Simulation summary

With DFT (r2SCAN), we obtain for an O atom (bonded to 1 Ga and 2 Zn; 3.82 Å from the defect) at interstitial H (charge +1; as a hydroxyl; nearest metals Ga at 2.3 Å, In at 2.7 Å, In at 2.8 Å, Ga at 2.8 Å and In at 3.0 Å) in a-InGaZnO4 (remark: not checked against measurements; a learned potential made the glass; without the cell's charged background, about 0.2 eV higher per unit of positive charge; with the core hole its sign may differ) an O 1s binding energy shift in the initial-state approximation, relative to the O mean in the pristine film of -0.15 eV and an initial-state O 1s core-level shift (CLS) from the same atom's binding energy in the pristine structure of 0.27 eV.